{"compound": "Si(100)-2×1 fully covered by Br-Si-Si-Br dimers", "system": "recoil ejection of Br from the surface, kick along the outward normal to the Br atom, which has 1 Br-Si bond to the surface and is outermost, 1.18 nm² cell at 0 K", "method": "r²SCAN molecular dynamics", "remark": "not checked against measurements", "outward kinetic energy of the emitted bromine atom far from the surface, estimated for a recoil of 4.879 eV [eV]": 0.16, "outward kinetic energy of the emitted bromine atom far from the surface, estimated for a recoil of 5.238 eV [eV]": 0.66}